Simulation summary

[binary-encounter-Bethe (BEB) theory on G0W0 levels//ωB97X-D3(BJ)] gaseous BF(NH2), name: amidofluoroboron (remark: not checked against measurements): Maxwellian electron-impact ionization rate coefficient at Te = 2 eV = 1.5e-16 m³/s, Maxwellian electron-impact ionization rate coefficient at Te = 3 eV = 1e-15 m³/s, Maxwellian electron-impact ionization rate coefficient at Te = 5 eV = 6.4e-15 m³/s, Maxwellian electron-impact ionization rate coefficient at Te = 10 eV = 3.4e-14 m³/s
[binary-encounter-Bethe (BEB) theory on G0W0 levels//ωB97X-D3(BJ)] gaseous In(CF3)2, name: bis(trifluoromethyl)indium (remark: not checked against measurements): Maxwellian electron-impact ionization rate coefficient at Te = 2 eV = 1.8e-16 m³/s, Maxwellian electron-impact ionization rate coefficient at Te = 3 eV = 1.4e-15 m³/s, Maxwellian electron-impact ionization rate coefficient at Te = 5 eV = 1e-14 m³/s, Maxwellian electron-impact ionization rate coefficient at Te = 10 eV = 6.7e-14 m³/s
[binary-encounter-Bethe (BEB) theory on G0W0 levels//ωB97X-D3(BJ)] gaseous Rh(Me-amd)(cod), name: (1,5-cyclooctadiene)(N,N'-dimethylacetamidinato)rhodium (remark: not checked against measurements): Maxwellian electron-impact ionization rate coefficient at Te = 2 eV = 2.7e-15 m³/s, Maxwellian electron-impact ionization rate coefficient at Te = 3 eV = 1.6e-14 m³/s, Maxwellian electron-impact ionization rate coefficient at Te = 5 eV = 8e-14 m³/s, Maxwellian electron-impact ionization rate coefficient at Te = 10 eV = 3.6e-13 m³/s
[binary-encounter-Bethe (BEB) theory on Hartree-Fock orbitals with an ωB97M-V threshold] gaseous CoH2F, name: fluorodihydridocobalt (remark: not checked against measurements; its ionization threshold is unsure; a ground state's spin is unsure; a species has a lower, rearranged form): Maxwellian electron-impact ionization rate coefficient at Te = 2 eV = 5.5e-17 m³/s, Maxwellian electron-impact ionization rate coefficient at Te = 3 eV = 5.7e-16 m³/s